Calculations on monoclinic MoZrSe<sub>3</sub>Te [Pm] with HSE06 (remark: doubtful: it includes the strain energy of another functional's geometry) yield a formation energy of -0.79 eV/atom.

Calculations on orthorhombic ZrScRu [Pmmm] with r2SCAN-L yield a formation energy of -0.44 eV/atom.